Simulation summary

| Crystal | Symmetry | Case | Functional | Remark | Result |
|---|---|---|---|---|---|
| NbWSe₂Te₂ | P3m1 | I_{Te} defect (site 1 of 4), 1 in 12 | PBE | doubtful: the average over energy may be far from the value at the Fermi level itself, and can even change the other way | density of states within about 0.4 eV of the Fermi level 0.473 states/eV per atom |
| fcc copper | - | - | r²SCAN | - | density of states within about 0.4 eV of the Fermi level 0.273 states/eV per atom |
| Mo | Im-3m | Fe substituting for Mo, 3.12% Fe | PBE | - | density of states within about 0.4 eV of the Fermi level 0.677 states/eV per atom; spin polarisation near the Fermi level 3.46 %; net spin moment of the cell 2.997 μB; largest spin moment on one atom 2.493 μB |
| Pd2TeS3 | P21 | - | optB88-vdW | - | density of states within about 0.4 eV of the Fermi level 0.598 states/eV per atom |
| Rh₃Al | P6₃/mmc | - | SCAN | - | density of states within about 0.4 eV of the Fermi level 0.838 states/eV per atom |
| Ta₅NbC₃ | Cm | - | PBE | - | density of states within about 0.4 eV of the Fermi level 0.403 states/eV per atom |
| NbWMo2S8 | Pmm2 | Bi substituting for S (next to 1 Mo and 2 Nb), 1 in 16 | r²SCAN+rVV10 | - | density of states within about 0.4 eV of the Fermi level 0.227 states/eV per atom |
| δ-molybdenum mononitride | P6₃mc | - | LDA | - | density of states within about 0.4 eV of the Fermi level 0.391 states/eV per atom |
| NaBi3 | Pm-3m | - | PBEsol | - | density of states within about 0.4 eV of the Fermi level 0.537 states/eV per atom |
| TaWS₄ | P-6m2 | neutral V_{W} defect, 24-atom cell | r²SCAN | - | density of states within about 0.4 eV of the Fermi level 0.615 states/eV per atom |
| W3Ge2Si4 | I4/mmm | - | WC | - | density of states within about 0.4 eV of the Fermi level 0.197 states/eV per atom |
| TaNbSe₈ | P422 | - | PBE | - | density of states within about 0.4 eV of the Fermi level 0.271 states/eV per atom; energy of mixing from TaSe4 and NbSe4 in the P4/mcc structure -0.807 meV/atom |
| titanium monosilicide | Cmmm | neutral V_{Si} defect, 32-atom cell | r²SCAN | - | density of states within about 0.4 eV of the Fermi level 0.621 states/eV per atom |
| HfNbCN | P3m1 | - | revPBE | - | density of states within about 0.4 eV of the Fermi level 0.197 states/eV per atom |
| tetragonal tungsten disilicide | - | Ga_{Si} defect, under -0.5% of biaxial strain in the (001) plane, 25% Ga | PBEsol | - | density of states within about 0.4 eV of the Fermi level 0.283 states/eV per atom |
| Ti₄Co₇Ge₆ | Im-3m | Ru_{Co} defect (6-fold site), 7.14% Ru | LDA | doubtful: the average over energy may be far from the value at the Fermi level itself, and can even change the other way | density of states within about 0.4 eV of the Fermi level 0.531 states/eV per atom |